Calculated properties

[B3LYP] Cd3SbCl3 (Pm): calculated direct gap E_g,dir = 1.748 eV
[HSE06 hybrid DFT] trigonal SnCdSe2 (P3m1, trigonal): calculated direct gap E_g,dir = 0.669 eV
[HSE06 hybrid DFT] tetragonal KLaTe4 (P4/nbm, tetragonal): calculated direct gap E_g,dir = 1.657 eV
[HSE06+D3] C7H8N4S (P21): calculated direct gap E_g,dir = 3.869 eV, orientationally averaged effective hole mass (harmonic average) = 5.447 m₀
[r2SCAN+rVV10] trigonal Hf3Sn2S3Se7 (P3m1, trigonal): calculated direct gap E_g,dir = 1.253 eV
[HSE06 hybrid DFT] monoclinic FrInCu2S2 (C2/m, monoclinic): calculated direct gap E_g,dir = 0.787 eV
[GLLB-SC] tetragonal C2HgN2 (I-42d, tetragonal): calculated direct gap E_g,dir = 7.627 eV
[revM06] tetragonal Cd2OSe (I-42d, tetragonal): calculated direct gap E_g,dir = 2.263 eV